{"compound": "Cs₃O₄Sb", "space_group": "Pnma", "method": "r²SCAN+rVV10", "theoretical density [g/cm3]": 4.89, "formation energy ΔE_cp relative to the most competing phases [meV/atom]": -164, "crystal binding energy relative to isolated atoms [eV per atom]": 3.84}
{"compound": "Co-Ni-Zn compound CoNiZn", "space_group": "P3̄m1", "method": "r²SCAN", "theoretical density [g/cm3]": 8.79, "formation energy ΔE_cp relative to the most competing phases [meV/atom]": 149, "crystal binding energy relative to isolated atoms [eV per atom]": 3.64, "electronic density of states at the Fermi level N(E_F) [per eV per atom]": 0.55}
{"compound": "VMo₂N₅ (vanadium molybdenum nitride)", "space_group": "Cmcm", "method": "r²SCAN+rVV10", "theoretical density [g/cm3]": 5.71, "formation energy ΔE_cp relative to the most competing phases [meV/atom]": 278, "crystal binding energy relative to isolated atoms [eV per atom]": 5.57, "electronic density of states at the Fermi level N(E_F) [per eV per atom]": 0.42}
{"compound": "RbAlTe2", "space_group": "C2/c", "method": "r²SCAN+rVV10", "theoretical density [g/cm3]": 4.13, "formation energy ΔE_cp relative to the most competing phases [meV/atom]": -90, "crystal binding energy relative to isolated atoms [eV per atom]": 3.36}
{"compound": "Al2O3", "space_group": "P-3m1", "system": "no spin", "method": "r²SCAN+rVV10", "theoretical density [g/cm3]": 3.32, "crystal binding energy relative to isolated atoms [eV per atom]": 6.33, "experiment": "Al2O3 (phase not stated): cohesive energy = 3060 kJ/mol, or 6.343 eV per atom (enthalpy of atomization); Al2O3 (sapphire, R-3c): density = 3986 kg/m³ (single crystal)"}
{"compound": "Pd3PtAs8", "space_group": "R-3", "method": "r²SCAN+rVV10", "theoretical density [g/cm3]": 8.56, "formation energy ΔE_cp relative to the most competing phases [meV/atom]": 0, "crystal binding energy relative to isolated atoms [eV per atom]": 4.08, "electronic density of states at the Fermi level N(E_F) [per eV per atom]": 0.07}
{"compound": "LiSc12(NH)(NH2)5F30", "space_group": "P1", "method": "r²SCAN", "theoretical density [g/cm3]": 2.75, "formation energy ΔE_cp relative to the most competing phases [meV/atom]": 26, "crystal binding energy relative to isolated atoms [eV per atom]": 5.26}
{"compound": "Cu3AuH", "space_group": "Pm-3m", "method": "r²SCAN", "theoretical density [g/cm3]": 11.85, "formation energy ΔE_cp relative to the most competing phases [meV/atom]": 82, "crystal binding energy relative to isolated atoms [eV per atom]": 3.44, "electronic density of states at the Fermi level N(E_F) [per eV per atom]": 0.23}
{"compound": "Au₃Pb₇Pt₇Sc₃Sn₃Th₇", "space_group": "R3m", "method": "r²SCAN+rVV10", "theoretical density [g/cm3]": 11.99, "formation energy ΔE_cp relative to the most competing phases [meV/atom]": 36, "crystal binding energy relative to isolated atoms [eV per atom]": 5.71}
{"compound": "Ti4Nb2AgHg", "space_group": "Pmmm", "method": "r²SCAN+rVV10", "theoretical density [g/cm3]": 8.25, "formation energy ΔE_cp relative to the most competing phases [meV/atom]": 84, "crystal binding energy relative to isolated atoms [eV per atom]": 4.65, "electronic density of states at the Fermi level N(E_F) [per eV per atom]": 0.68}
{"compound": "B₇Ir₃N₇Na₂Pt₃Te₁₂Tl", "space_group": "P3", "method": "r²SCAN+rVV10", "theoretical density [g/cm3]": 7.11, "formation energy ΔE_cp relative to the most competing phases [meV/atom]": 83, "crystal binding energy relative to isolated atoms [eV per atom]": 5.17}
{"compound": "Cu₁₇S₈ (copper sulfide)", "space_group": "P2", "method": "r²SCAN", "theoretical density [g/cm3]": 6.16, "formation energy ΔE_cp relative to the most competing phases [meV/atom]": 92, "crystal binding energy relative to isolated atoms [eV per atom]": 3.71, "electronic density of states at the Fermi level N(E_F) [per eV per atom]": 0.09}
{"compound": "ScHfAu₂N (scandium hafnium gold nitride)", "space_group": "P3m1", "method": "r²SCAN", "theoretical density [g/cm3]": 12.79, "crystal binding energy relative to isolated atoms [eV per atom]": 5.48, "electronic density of states at the Fermi level N(E_F) [per eV per atom]": 0.372}
{"compound": "LaYPd₅Si₂ (lanthanum yttrium palladium silicide)", "space_group": "P4/mmm", "method": "r²SCAN", "theoretical density [g/cm3]": 8.46, "formation energy ΔE_cp relative to the most competing phases [meV/atom]": 3, "crystal binding energy relative to isolated atoms [eV per atom]": 5.16, "electronic density of states at the Fermi level N(E_F) [per eV per atom]": 0.39}
{"compound": "HfNiH₃ (hafnium nickel hydride)", "space_group": "Cmcm", "method": "r²SCAN", "theoretical density [g/cm3]": 10.45, "formation energy ΔE_cp relative to the most competing phases [meV/atom]": -88, "crystal binding energy relative to isolated atoms [eV per atom]": 4.04, "electronic density of states at the Fermi level N(E_F) [per eV per atom]": 0.22}
{"compound": "Ta3VC4", "space_group": "R-3m", "method": "r²SCAN", "theoretical density [g/cm3]": 12.52, "formation energy ΔE_cp relative to the most competing phases [meV/atom]": 39, "crystal binding energy relative to isolated atoms [eV per atom]": 7.97, "electronic density of states at the Fermi level N(E_F) [per eV per atom]": 0.32}